Ba2AuSi in R3m, neutral Au vacancy, 28-atom cell by r2SCAN meta-GGA → average nearest-neighbor outward relaxation at the defect site 0.147 Å, largest displacement of a host atom 0.156 Å
SrAgO<sub>2</sub> in P4/mmm, neutral vacant O site, vs. pure elements, 32 atoms/cell by DFT (PBEsol) → formation energy E<sub>f</sub> 1.76 eV